Simulation summary

NaGd2OsO6 (P21/c)
functional: r²SCAN
2p-projected electron count per O site in the occupied bands: 4.9
oxygen 2p band centre (filled states only, valence band top at zero): -3.47 eV

Pb3SnI2Br6 (C2/m)
functional: r2SCAN+rVV10
6s-projected electron count per Pb site in the occupied bands: 2.0
lead 6s band centre (filled states only, valence band top at zero): -7.02 eV
6p-projected electron count per Pb site in the occupied bands: 1.4
5s-projected electron count per Sn site in the occupied bands: 2.0
tin 5s band centre (filled states only, valence band top at zero): -4.93 eV
5p-projected electron count per Sn site in the occupied bands: 1.4

Ba₆PdPt₂Ag (R3)
functional: r²SCAN
4d-projected electron count per Ag site in the occupied bands: 9.9
silver 4d band centre (filled states only, Fermi level at zero): -4.98 eV

Pt2ZnIn2 (P-3m1)
functional: r²SCAN
5p-projected electron count per In site in the occupied bands: 2.2
indium 5p band centre (filled states only, Fermi level at zero): -3.75 eV

La₁₂Co₅Pt (C2/m)
functional: r2SCAN+rVV10
5d-projected electron count per La site in the occupied bands: 2.2
lanthanum 5d band centre (filled states only, Fermi level at zero): -1.63 eV
4f-projected electron count per La site in the occupied bands: 0.2
lanthanum 4f band centre (filled states only, Fermi level at zero): -1.48 eV
3d-projected electron count per Co site in the occupied bands: 8.0
cobalt 3d band centre (filled states only, Fermi level at zero): -1.68 eV

C₁₀H₆F₄O₄ (P2₁/c)
functional: r2SCAN+rVV10
2p-projected electron count per C site in the occupied bands: 2.4
carbon 2p band centre (filled states only, valence band top at zero): -5.49 eV
1s-projected electron count per H site in the occupied bands: 0.7
hydrogen 1s band centre (filled states only, valence band top at zero): -4.84 eV
2p-projected electron count per O site in the occupied bands: 4.3
oxygen 2p band centre (filled states only, valence band top at zero): -3.64 eV

Mn2AsO6 (P42/mnm)
functional: r2SCAN+U
2p-projected electron count per O site in the occupied bands: 5.0
oxygen 2p band centre (filled states only, Fermi level at zero): -4.56 eV

CsSnSbF₆ (P3)
functional: r²SCAN
5p-projected electron count per Cs site in the occupied bands: 6.0
cesium 5p band centre (filled states only, valence band top at zero): -6.54 eV
5s-projected electron count per Sn site in the occupied bands: 1.7
tin 5s band centre (filled states only, valence band top at zero): -2.74 eV
5p-projected electron count per Sn site in the occupied bands: 0.9
tin 5p band centre (filled states only, valence band top at zero): -2.69 eV

Hf₄Ta₂C₃As₃ (C2/c)
functional: r²SCAN
5d-projected electron count per Hf site in the occupied bands: 3.0
5d-projected electron count per Ta site in the occupied bands: 3.8
tantalum 5d band centre (filled states only, Fermi level at zero): -3.33 eV
2p-projected electron count per C site in the occupied bands: 3.3
carbon 2p band centre (filled states only, Fermi level at zero): -3.90 eV
4s-projected electron count per As site in the occupied bands: 1.5

C7H3Cl2N (C2/m)
functional: r2SCAN+rVV10
2p-projected electron count per C site in the occupied bands: 2.7
carbon 2p band centre (filled states only, valence band top at zero): -4.68 eV
1s-projected electron count per H site in the occupied bands: 0.7
hydrogen 1s band centre (filled states only, valence band top at zero): -5.35 eV
2p-projected electron count per N site in the occupied bands: 3.5
nitrogen 2p band centre (filled states only, valence band top at zero): -2.97 eV

NbTe₃ (Cmcm)
functional: r2SCAN+rVV10
4d-projected electron count per Nb site in the occupied bands: 4.3
niobium 4d band centre (filled states only, Fermi level at zero): -2.57 eV
5s-projected electron count per Te site in the occupied bands: 1.8
tellurium 5s band centre (filled states only, Fermi level at zero): -11.27 eV
5p-projected electron count per Te site in the occupied bands: 4.1
tellurium 5p band centre (filled states only, Fermi level at zero): -2.97 eV

TbRu2Si2 (I4/mmm)
functional: r²SCAN
5d-projected electron count per Tb site in the occupied bands: 2.0
terbium 5d band centre (filled states only, Fermi level at zero): -2.78 eV
4d-projected electron count per Ru site in the occupied bands: 7.5
ruthenium 4d band centre (filled states only, Fermi level at zero): -2.48 eV
3p-projected electron count per Si site in the occupied bands: 2.7
silicon 3p band centre (filled states only, Fermi level at zero): -3.54 eV

Ta6W2Mo (C2/m)
functional: r²SCAN
5d-projected electron count per Ta site in the occupied bands: 4.0
tantalum 5d band centre (filled states only, Fermi level at zero): -1.95 eV
5d-projected electron count per W site in the occupied bands: 5.0
tungsten 5d band centre (filled states only, Fermi level at zero): -2.11 eV
4d-projected electron count per Mo site in the occupied bands: 5.3
molybdenum 4d band centre (filled states only, Fermi level at zero): -2.15 eV

Pt₆AgZn₁₀ (P3̄1m)
functional: r²SCAN
5d-projected electron count per Pt site in the occupied bands: 9.4
platinum 5d band centre (filled states only, Fermi level at zero): -3.34 eV
4d-projected electron count per Ag site in the occupied bands: 9.9
silver 4d band centre (filled states only, Fermi level at zero): -4.87 eV
3d-projected electron count per Zn site in the occupied bands: 10
zinc 3d band centre (filled states only, Fermi level at zero): -7.45 eV

HfPd5In2 (I4/mmm)
functional: r²SCAN
5p-projected electron count per In site in the occupied bands: 2.2
indium 5p band centre (filled states only, Fermi level at zero): -4.05 eV

K₂Sc₂HfTe₆ (C2/m)
functional: r2SCAN+rVV10
5p-projected electron count per Te site in the occupied bands: 4.7
tellurium 5p band centre (filled states only, valence band top at zero): -2.37 eV

TlBi2PuO8 (C2/m)
functional: r²SCAN
2p-projected electron count per O site in the occupied bands: 4.7
oxygen 2p band centre (filled states only, valence band top at zero): -3.13 eV

C₆H₄Au₂Cl₆N₂S₂ (C2/c)
functional: r2SCAN+rVV10
5d-projected electron count per Au site in the occupied bands: 9.0
gold 5d band centre (filled states only, valence band top at zero): -4.22 eV
2p-projected electron count per C site in the occupied bands: 2.7
carbon 2p band centre (filled states only, valence band top at zero): -5.25 eV
2p-projected electron count per N site in the occupied bands: 3.5
nitrogen 2p band centre (filled states only, valence band top at zero): -5.76 eV

La₆Rh₂IrN (R3)
functional: r²SCAN
5d-projected electron count per La site in the occupied bands: 1.9
lanthanum 5d band centre (filled states only, Fermi level at zero): -2.13 eV
4f-projected electron count per La site in the occupied bands: 0.2
lanthanum 4f band centre (filled states only, Fermi level at zero): -2.14 eV
4d-projected electron count per Rh site in the occupied bands: 8.3
rhodium 4d band centre (filled states only, Fermi level at zero): -2.62 eV

Ca₄Bi₂Sb (I4̄2d)
functional: r2SCAN+rVV10
5p-projected electron count per Sb site in the occupied bands: 4.8
antimony 5p band centre (filled states only, Fermi level at zero): -1.40 eV

LaO(O₂) (Cmcm)
functional: r²SCAN
5d-projected electron count per La site in the occupied bands: 1.1
lanthanum 5d band centre (filled states only, valence band top at zero): -2.65 eV
4f-projected electron count per La site in the occupied bands: 0.2
lanthanum 4f band centre (filled states only, valence band top at zero): -1.68 eV
2p-projected electron count per O site in the occupied bands: 4.3
oxygen 2p band centre (filled states only, valence band top at zero): -3.35 eV

Ti2GeSi (P21/m)
functional: r²SCAN
3p-projected electron count per Si site in the occupied bands: 3.0
silicon 3p band centre (filled states only, Fermi level at zero): -3.99 eV

La2PtAl3 (P63/mmc)
functional: r²SCAN
5d-projected electron count per La site in the occupied bands: 2.4
lanthanum 5d band centre (filled states only, Fermi level at zero): -2.17 eV
4f-projected electron count per La site in the occupied bands: 0.2
lanthanum 4f band centre (filled states only, Fermi level at zero): -1.42 eV
5d-projected electron count per Pt site in the occupied bands: 8.9
platinum 5d band centre (filled states only, Fermi level at zero): -3.67 eV

Ca₂MnIrO₆ (C2/m)
functional: r2SCAN+U
3d-projected electron count per Mn site in the occupied bands: 4.9
manganese 3d band centre (filled states only, Fermi level at zero): -4.83 eV
5d-projected electron count per Ir site in the occupied bands: 6.5
iridium 5d band centre (filled states only, Fermi level at zero): -4.35 eV
2p-projected electron count per O site in the occupied bands: 5.1
oxygen 2p band centre (filled states only, Fermi level at zero): -4.10 eV